Calculated properties

r²SCAN + Boltzmann transport with electron-phonon scattering predicts that AlB2-type HfB₂ (remark: this method missed its lab check on Hall coefficients for a constant mean free path) has an ordinary Hall coefficient for B ∥ a and ωcτ ≪ 1 at 295 K (RH < 0 for electrons) of -20.6 ×10⁻¹⁰ m³/C, a 295 K low-field ordinary Hall coefficient (B along c, electrons negative, holes positive) of -11.4 ×10⁻¹⁰ m³/C, an orientationally averaged weak-field ordinary Hall coefficient at 295 K of -17.5 ×10⁻¹⁰ m³/C and a 295 K Hall mobility calculated from directional means (phonon scattering only) of 360 cm²/(V s).
HSE06 + Boltzmann transport with a constant mean free path predicts that C14 ScOs₂ (r2SCAN-optimized geometry) (remark: the same calculation in r2SCAN missed its lab check; a component's sign depends on the scattering that is assumed; so anisotropic that a polycrystal's value can lie far from the mean) has an ordinary Hall coefficient for B ∥ a and ωcτ ≪ 1 at 295 K (RH < 0 for electrons) of 1.05 ×10⁻¹⁰ m³/C, a 295 K low-field ordinary Hall coefficient (B along c, electrons negative, holes positive) of -1.18 ×10⁻¹⁰ m³/C and an orientationally averaged weak-field ordinary Hall coefficient at 295 K of 0.309 ×10⁻¹⁰ m³/C.
r²SCAN with spin–orbit coupling + Boltzmann transport with a constant mean free path gives YPtSn (space group Pnma) (crystal structure from r2SCAN, cell edges b, a, c in order of increasing length) (remark: the same calculation in r2SCAN missed its lab check; a component's sign depends on the scattering that is assumed; so anisotropic that a polycrystal's value can lie far from the mean) an ordinary Hall coefficient for B ∥ a and ωcτ ≪ 1 at 295 K (RH < 0 for electrons) of 5.53 ×10⁻¹⁰ m³/C, a 295 K ordinary Hall coeff. (low field, B along b, − for electrons, + for holes) of -1.48 ×10⁻¹⁰ m³/C, a 295 K low-field ordinary Hall coefficient (B along c, electrons negative, holes positive) of 3.13 ×10⁻¹⁰ m³/C and an orientationally averaged weak-field ordinary Hall coefficient at 295 K of 2.39 ×10⁻¹⁰ m³/C.
PBEsol + Boltzmann transport with a constant relaxation time predicts that Zr₅CuSb₃ (space group P6₃/mcm) (r2SCAN-optimized geometry) (remark: the same calculation in r2SCAN missed its lab check on Hall coefficients for a constant mean free path; so anisotropic that a polycrystal's value can lie far from the mean) has an ordinary Hall coefficient for B ∥ a and ωcτ ≪ 1 at 295 K (RH < 0 for electrons) of 4.30 ×10⁻¹⁰ m³/C, a 295 K low-field ordinary Hall coefficient (B along c, electrons negative, holes positive) of -17.3 ×10⁻¹⁰ m³/C and an orientationally averaged weak-field ordinary Hall coefficient at 295 K of -2.90 ×10⁻¹⁰ m³/C.
LAK + Boltzmann transport with a constant mean free path gives TiOsGe (space group Ima2) (at the r2SCAN equilibrium geometry, lattice constants ordered c < a < b) (remark: the same calculation in r2SCAN missed its lab check; the mean Hall coefficient's sign depends on the scattering that is assumed; so anisotropic that a polycrystal's value can lie far from the mean) an ordinary Hall coefficient for B ∥ a and ωcτ ≪ 1 at 295 K (RH < 0 for electrons) of -2.32 ×10⁻¹⁰ m³/C, a 295 K ordinary Hall coeff. (low field, B along b, − for electrons, + for holes) of 11.6 ×10⁻¹⁰ m³/C, a 295 K low-field ordinary Hall coefficient (B along c, electrons negative, holes positive) of -7.93 ×10⁻¹⁰ m³/C and an orientationally averaged weak-field ordinary Hall coefficient at 295 K of 0.438 ×10⁻¹⁰ m³/C.
HSE06 + Boltzmann transport with a constant relaxation time predicts that Lu₃Ir₃Ga₈ (space group Immm) (structure optimized with r2SCAN, axes chosen so that c > b > a) (remark: the same calculation in r2SCAN missed its lab check on Hall coefficients for a constant mean free path; the mean Hall coefficient's sign depends on the scattering that is assumed; so anisotropic that a polycrystal's value can lie far from the mean) has an ordinary Hall coefficient for B ∥ a and ωcτ ≪ 1 at 295 K (RH < 0 for electrons) of -7.18 ×10⁻¹⁰ m³/C, a 295 K ordinary Hall coeff. (low field, B along b, − for electrons, + for holes) of -2.27 ×10⁻¹⁰ m³/C, a 295 K low-field ordinary Hall coefficient (B along c, electrons negative, holes positive) of -0.251 ×10⁻¹⁰ m³/C and an orientationally averaged weak-field ordinary Hall coefficient at 295 K of -3.23 ×10⁻¹⁰ m³/C.
HSE06 + Boltzmann transport with a constant mean free path predicts that LaZn₂Al₂ (space group I4/mmm) (r2SCAN-optimized geometry) (remark: the same calculation in r2SCAN missed its lab check; a component's sign depends on the scattering that is assumed) has an ordinary Hall coefficient for B ∥ a and ωcτ ≪ 1 at 295 K (RH < 0 for electrons) of 8.05 ×10⁻¹⁰ m³/C, a 295 K low-field ordinary Hall coefficient (B along c, electrons negative, holes positive) of 2.18 ×10⁻¹⁰ m³/C and an orientationally averaged weak-field ordinary Hall coefficient at 295 K of 6.09 ×10⁻¹⁰ m³/C.
LAK + Boltzmann transport with a constant mean free path predicts that skutterudite LaPt₄Ge₁₂ (r2SCAN-optimized geometry) (remark: the same calculation in r2SCAN missed its lab check) has a normal Hall coefficient at 295 K (low field, negative for n-type conduction) of 2.93 ×10⁻¹⁰ m³/C.
r²SCAN with spin–orbit coupling + Boltzmann transport with a constant mean free path predicts that La₅Ni₆In₁₁ (space group Cmmm) (at the r2SCAN equilibrium geometry, lattice constants ordered c < a < b) (remark: the same calculation in r2SCAN missed its lab check; so anisotropic that a polycrystal's value can lie far from the mean) has an ordinary Hall coefficient for B ∥ a and ωcτ ≪ 1 at 295 K (RH < 0 for electrons) of -3.55 ×10⁻¹⁰ m³/C, a 295 K ordinary Hall coeff. (low field, B along b, − for electrons, + for holes) of 12.8 ×10⁻¹⁰ m³/C, a 295 K low-field ordinary Hall coefficient (B along c, electrons negative, holes positive) of -10.3 ×10⁻¹⁰ m³/C and an orientationally averaged weak-field ordinary Hall coefficient at 295 K of -0.337 ×10⁻¹⁰ m³/C.
HSE06 + Boltzmann transport with a constant mean free path gives La₃In₄Ge (space group I4/mcm) (r2SCAN-optimized geometry) (remark: the same calculation in r2SCAN missed its lab check; the mean Hall coefficient's sign depends on the scattering that is assumed) an ordinary Hall coefficient for B ∥ a and ωcτ ≪ 1 at 295 K (RH < 0 for electrons) of -1.64 ×10⁻¹⁰ m³/C, a 295 K low-field ordinary Hall coefficient (B along c, electrons negative, holes positive) of 1.87 ×10⁻¹⁰ m³/C and an orientationally averaged weak-field ordinary Hall coefficient at 295 K of -0.471 ×10⁻¹⁰ m³/C.
r²SCAN + Boltzmann transport with a constant relaxation time predicts that PtCu3 (space group Pm-3m) (r2SCAN structure) (remark: this method missed its lab check on Hall coefficients for a constant mean free path; the mean Hall coefficient's sign depends on the scattering that is assumed) has a normal Hall coefficient at 295 K (low field, negative for n-type conduction) of -0.483 ×10⁻¹⁰ m³/C.
r²SCAN with spin–orbit coupling + Boltzmann transport with a constant relaxation time gives Zr₅Ir₃ (space group P6₃/mcm) (r2SCAN-optimized geometry) (remark: the same calculation in r2SCAN missed its lab check on Hall coefficients for a constant mean free path; so anisotropic that a polycrystal's value can lie far from the mean) an ordinary Hall coefficient for B ∥ a and ωcτ ≪ 1 at 295 K (RH < 0 for electrons) of -0.796 ×10⁻¹⁰ m³/C, a 295 K low-field ordinary Hall coefficient (B along c, electrons negative, holes positive) of -48.4 ×10⁻¹⁰ m³/C and an orientationally averaged weak-field ordinary Hall coefficient at 295 K of -16.7 ×10⁻¹⁰ m³/C.
LAK + Boltzmann transport with a constant mean free path predicts that ZrAl3-type Pd3In (space group I4/mmm) (r2SCAN structure) (remark: the same calculation in r2SCAN missed its lab check) has an ordinary Hall coefficient for B ∥ a and ωcτ ≪ 1 at 295 K (RH < 0 for electrons) of 11.5 ×10⁻¹⁰ m³/C, a 295 K low-field ordinary Hall coefficient (B along c, electrons negative, holes positive) of 2.10 ×10⁻¹⁰ m³/C and an orientationally averaged weak-field ordinary Hall coefficient at 295 K of 8.37 ×10⁻¹⁰ m³/C.
HSE06 + Boltzmann transport with a constant mean free path gives BaMg₄Ge₃ (space group P4/mmm) (r2SCAN-optimized geometry) (remark: the same calculation in r2SCAN missed its lab check; its Fermi surface is small, so slight doping could change this greatly; the mean Hall coefficient's sign depends on the scattering that is assumed) an ordinary Hall coefficient for B ∥ a and ωcτ ≪ 1 at 295 K (RH < 0 for electrons) of 195 ×10⁻¹⁰ m³/C, a 295 K low-field ordinary Hall coefficient (B along c, electrons negative, holes positive) of -82.3 ×10⁻¹⁰ m³/C and an orientationally averaged weak-field ordinary Hall coefficient at 295 K of 103 ×10⁻¹⁰ m³/C.
LAK + Boltzmann transport with a constant relaxation time gives Pt₃In₇ (space group Im3̄m) (r2SCAN-optimized geometry) (remark: the same calculation in r2SCAN missed its lab check on Hall coefficients for a constant mean free path; the mean Hall coefficient's sign depends on the scattering that is assumed) a normal Hall coefficient at 295 K (low field, negative for n-type conduction) of -0.848 ×10⁻¹⁰ m³/C.
r²SCAN with spin–orbit coupling + Boltzmann transport with a constant mean free path gives Zr2Si (space group I4/mcm) (r2SCAN structure) (remark: the same calculation in r2SCAN missed its lab check; a component's sign depends on the scattering that is assumed; so anisotropic that a polycrystal's value can lie far from the mean) an ordinary Hall coefficient for B ∥ a and ωcτ ≪ 1 at 295 K (RH < 0 for electrons) of -0.158 ×10⁻¹⁰ m³/C, a 295 K low-field ordinary Hall coefficient (B along c, electrons negative, holes positive) of 8.94 ×10⁻¹⁰ m³/C and an orientationally averaged weak-field ordinary Hall coefficient at 295 K of 2.87 ×10⁻¹⁰ m³/C.